Simulation summary

## CuGeF6 [P21/c]
r²SCAN results
second-order elastic constant C46: 7.0 GPa

## Zr2ZnIn3 [Cmmm]
r²SCAN results
second-order elastic constant C11: 163 GPa
second-order elastic constant C12: 58.5 GPa
second-order elastic constant C13: 74.4 GPa
second-order elastic constant C22: 161 GPa
second-order elastic constant C23: 60.9 GPa
second-order elastic constant C33: 145 GPa

## SnIn2Pd2 [Pmmn]
r²SCAN results
second-order elastic constant C11: 143 GPa
second-order elastic constant C12: 73.4 GPa
second-order elastic constant C13: 82.0 GPa
second-order elastic constant C22: 147 GPa
second-order elastic constant C23: 79.5 GPa
second-order elastic constant C33: 139 GPa

## (H3O)NO3 (nitric acid monohydrate) [Pna21]
r²SCAN+rVV10 results
second-order elastic constant C44: 16.1 GPa
second-order elastic constant C55: 2.9 GPa
second-order elastic constant C66: 10.7 GPa